DFT results

When the cesium tungsten oxide CsW₃O₉ (space group P6/mmm) (under uniaxial strain of -1% in the [0001] direction) is calculated with SevenNet-l3i5 (machine-learned potential), the energy difference ΔE with respect to the unstrained lattice is 2.238 meV atom⁻¹ and the uniaxial normal stress (compression negative) is -4.940 GPa.
When Ge₉Si (space group I4̄m2) ([001]–[100] shear strain: +2.4%) is calculated with Tersoff (force field), the energy difference ΔE with respect to the unstrained lattice is 2.701 meV atom⁻¹ and the shear component of the stress tensor is 1.611 GPa.
We ran GFN1-xTB (tight binding) on the gallium aluminum oxide Ga₃AlO₆ (space group R3) ((0001) plane strained biaxially by +2%, remaining dimensions unchanged) and found that its energy difference ΔE with respect to the unstrained lattice is 8.771 meV atom⁻¹ and its mean in-plane normal stress in the tension-positive convention is 6.523 GPa.
We ran PET-MAD-S 1.6 (machine-learned potential) on intermetallic TiTaRu₂ (space group P4/mmm) ([100]–[001] shear strain: +3%) and found that its energy difference ΔE with respect to the unstrained lattice is 3.756 meV atom⁻¹ and its shear component of the stress tensor is 2.594 GPa.
When the tin silicide Sn₃Si₇ (space group R3m) (-0.8% biaxial strain parallel to (0001)) is calculated with PBEsol, the energy difference ΔE with respect to the unstrained lattice is 1.557 meV atom⁻¹ and the mean in-plane normal stress in the tension-positive convention is -1.279 GPa.
We ran r2SCAN+D3(BJ)-ATM on trimolybdenum phosphide (Mo₃P) (space group I4̄2m) (-2.25% [001] uniaxial strain, lateral dimensions fixed) (remark: doubtful: it includes the strain energy of another functional's geometry) and found that its energy difference ΔE with respect to the unstrained lattice is 15.01 meV atom⁻¹.
When TaWC2 (space group R-3m) (-4.5% biaxial strain in the (10-10) plane) is calculated with PET-MAD-S 1.6 (machine-learned potential), the energy difference ΔE with respect to the unstrained lattice is 68.78 meV atom⁻¹ and the mean in-plane normal stress in the tension-positive convention is -25.75 GPa.
When In3GaAs4 (space group R3m) (-0.8% biaxial strain in the (0001) plane) is calculated with MACE-MPA-0 (machine-learned potential), the energy difference ΔE with respect to the unstrained lattice is 1.206 meV atom⁻¹ and the mean in-plane normal stress in the tension-positive convention is -0.860 GPa.
When Sc2AgGeN4 (space group P-6m2) (+1.5% shear strain between [0001] and [11-20]) is calculated with PBEsol, the energy difference ΔE with respect to the unstrained lattice is 0.576 meV atom⁻¹ and the shear component of the stress tensor is 0.974 GPa.
We ran PBEsol on the cesium zinc tin sulfide Cs₆ZnSnS₆ (space group Cm) (-2.4% biaxial strain parallel to (100)) and found that its energy difference ΔE with respect to the unstrained lattice is 3.756 meV atom⁻¹ and its mean in-plane normal stress in the tension-positive convention is -0.691 GPa.
We ran GFN1-xTB (tight binding) on Si₉Ge₃N₁₆ (space group P1) ((100) plane strained biaxially by -1.5%, remaining dimensions unchanged) and found that its energy difference ΔE with respect to the unstrained lattice is 6.461 meV atom⁻¹ and its mean in-plane normal stress in the tension-positive convention is -6.018 GPa.
We ran PET-MAD-S 1.6+D3(BJ) (machine-learned potential) on BiSb₃S₂Te₄ (space group Cm) (under uniaxial strain of +1.6% in the [100] direction) and found that its energy difference ΔE with respect to the unstrained lattice is 0.655 meV atom⁻¹ and its uniaxial normal stress (compression negative) is 0.423 GPa.
When a 2D form of lanthanum diiodide (LaI₂) (both in-plane lattice constants changed by +3.2%) is calculated with MACE-MPA-0 (machine-learned potential), the energy difference ΔE with respect to the unstrained lattice is 18.37 meV atom⁻¹ and the average in-plane stress (tensile positive) is 1.661 N/m.
We ran PET-OMAD-S (machine-learned potential) on chalcopyrite CuGaSe2 (space group I-42d) (+1.6% biaxial strain in the (001) plane) and found that its energy difference ΔE with respect to the unstrained lattice is 2.532 meV atom⁻¹ and its mean in-plane normal stress in the tension-positive convention is 1.191 GPa.
We ran WC on CuPt-ordered InGaSb2 (space group R3m) (+1.5% biaxial strain in the (0001) plane) and found that its energy difference ΔE with respect to the unstrained lattice is 4.207 meV atom⁻¹ and its mean in-plane normal stress in the tension-positive convention is 1.343 GPa.
We ran PET-OMAD-S (machine-learned potential) on HfSiO4 (space group Cmmm) (-1% biaxial strain in the (001) plane) and found that its energy difference ΔE with respect to the unstrained lattice is 3.056 meV atom⁻¹ and its mean in-plane normal stress in the tension-positive convention is -4.889 GPa.